Q: What does r²SCAN give for Ga diffusion by exchange with a vacancy in ditantalum carbide [P-3m1] (replacing tantalum, with a tantalum-site vacancy as its partner)?
A: The magnetic moment of Ga at the transition state is 0 μ_B, the transition-state relaxation volume is -4.2 Å^3, the shortest Ga-C interatomic distance at the saddle point is 2.20 Å and the shortest Ga-Ta interatomic distance at the saddle point is 2.78 Å.